First-principles data

HSE06 ΔSCF on r2SCAN geometries run on amorphous In-Ga-Zn oxide (In:Ga:Zn = 1:2:1), O atom (of a hydroxyl; neighbours Ga at 1.88 Å (which has 4 O), Zn at 2.07 Å (4 O); H at 0.969 Å; 0.97 Å from the defect) at interstitial H (charge -1; as a hydroxyl; nearest metals Ga at 2.4 Å, Zn at 2.6 Å, In at 3.0 Å, Ga at 3.1 Å and Ga at 3.5 Å) (remark: a learned potential made the glass; it may ionize in a larger cell; metals trap two of the electrons, and in HSE06 such forms are almost never as stable as charge +1; without the cell's charged background, about 0.2 eV higher per unit of positive charge) finished: core-level O 1s binding-energy shift (relative to its element's mean in the defect-free film) = 1.83 eV
HSE06 ΔSCF on r2SCAN geometries run on a-InGaZnO4 (cooling rate 270 K/ps), hydroxyl's O at interstitial H (charge +1) (remark: a learned potential made the glass; without the cell's charged background, about 0.2 eV higher per unit of positive charge; some sites include a lasting rearrangement of the glass) finished: core-level O 1s binding-energy shift (relative to its element's mean in the defect-free film, mean over the 6 sites where it's bonded to 1 In and 2 Zn) = 1.50 eV
HSE06 ΔSCF on r2SCAN geometries run on hexagonal La2O3, Zr–H complex (Zr_La–H_i), charge -2, atom: O with 1 Zr at 2.13 Å and 4 La at 2.73 to 2.75 Å, 2.1 Å from the defect (remark: such values missed their lab check) finished: core-level O 1s binding-energy shift (relative to the same site in the perfect crystal) = 0.29 eV, core-level O 1s binding-energy shift (relative to the mean over O's sites in the perfect crystal) = 0.02 eV
r2SCAN ΔSCF on HSE06 geometries run on amorphous Al2O3 on amorphous In3GaZn2O8, O atom (bonded to 3 Al at 1.79 to 1.85 Å; 2.5 Å from the defect's centre; 5.3 Å into the amorphous Al2O3 from the other interface) at an O vacancy (charge 0; 5.2 Å into the amorphous Al2O3 from the interface) in a stack (remark: atoms' shifts narrowly missed their lab check; one small model of the interface) finished: core-level O 1s binding-energy shift (relative to the same atom without the defect) = 0.00 eV
PBEsol ΔSCF on r2SCAN geometries run on beta-Ga2O3 [C2/m], In on Ga's site next to interstitial H, charge +1, on the Ga site with 6 O at 1.94 to 2.07 Å, atom: O with 1 H at 1.00 Å, 2 Ga at 1.93 to 2.12 Å and 1 In at 2.26 Å, 1.0 Å from the defect (remark: such values missed their lab check) finished: core-level O 1s binding-energy shift (relative to the same site in the perfect crystal) = 2.19 eV, core-level O 1s binding-energy shift (relative to the mean over O's sites in the perfect crystal) = 1.97 eV
HSE06 ΔSCF on r2SCAN+rVV10 geometries run on pristine Cu2O(111), O atom (bonded to H and C; donating an H bond to O) of intact adsorbed acetic acid, at a coverage of 0.81/nm² (remark: not checked against measurements; another termination may be more stable; the surface is metastable, as it has a lower form; includes a rearrangement of the slab; less sure, as electrons probably drifted into a level that the hole pulls down) finished: core-level O 1s binding-energy shift (relative to O bonded to H and C in gaseous AcOH) = -1.49 eV
r2SCAN ΔSCF on HSE06 geometries run on La-doped HfO2/SiO2 gate stack on Si(001), O atom (bonded to 1 B at 1.35 Å and 1 Si at 1.67 Å with an angle of 136°; bonded to the added B; 0.3 Å into the Si from the Si/SiO2 interface at the channel's lower face) at a Si dangling bond (backed by two Si and one O) with B in place of the Si (charge 0; 1.0 Å into the Si from the Si/SiO2 interface at the channel's lower face) in a stack (remark: atoms' shifts narrowly missed their lab check; one small model of the interface; includes this model's interface dipole) finished: core-level O 1s binding-energy shift (relative to the mean line inside the amorphous SiO2 on the channel's upper face without the defect) = -0.80 eV
r2SCAN ΔSCF run on amorphous multicomponent oxide with In, Ga and Zn cations in a mole ratio of 1:1:2, O atom (neighbours Ga at 1.81 Å (which has 4 O), Ga at 2.01 Å (4 O), In at 2.11 Å (4 O); 2.4 Å from the defect) at interstitial H (charge -1; as H on metal; nearest metals Ga at 1.6 Å, In at 2.2 Å, Zn at 2.6 Å, Zn at 2.7 Å and Ga at 3.6 Å) (remark: not checked against measurements; a learned potential made the glass; usually not the lowest form at this charge; includes a lasting rearrangement of the glass; without the cell's charged background, about 0.2 eV higher per unit of positive charge) finished: core-level O 1s binding-energy shift (relative to its element's mean in the defect-free film) = 0.00 eV